Within r2SCAN, BaMnO3 in R3m (+1.5% biaxial strain in the (0001) plane) is found to have a strain perpendicular to the (0001) plane of -0.553 %.
rhombohedral Co2PtNi2 in R3m, #160 (biaxial ε∥ = +1.2%, (0001) plane) was studied in PBEsol, where its strain perpendicular to the (0001) plane equals -0.775 %.
rhombohedral ordered ScIn0.5Ga0.5O3 in R3, #146 (biaxial ε∥ = -1.5%, (0001) plane) was studied in PBEsol, where its strain perpendicular to the (0001) plane equals 1.469 %.
Within PBE, rhombohedral K2RuCl3Br3 in R3m, #160 (biaxial ε∥ = +3%, (0001) plane) is found to have a strain perpendicular to the (0001) plane of -2.101 %.
rhombohedral ordered Mg0.5Zn0.5O in R-3m, #166 (biaxial ε∥ = +2.4%, (0001) plane) was studied in PBEsol, where its strain perpendicular to the (0001) plane equals -1.487 %.
Within PBEsol, rhombohedral BiGaO3 in R3c, #161 (biaxial ε∥ = -1.5%, (0001) plane) is found to have a strain perpendicular to the (0001) plane of 0.990 %.
Within PBEsol, trigonal HfMoCN in P3m1, #156 (biaxial ε∥ = +3%, (0001) plane) is found to have a strain perpendicular to the (0001) plane of -1.781 %.
Within r2SCAN, trigonal NiAl2 in P-3m1, #164 (biaxial ε∥ = +1.5%, (0001) plane) is found to have a strain perpendicular to the (0001) plane of -0.510 %.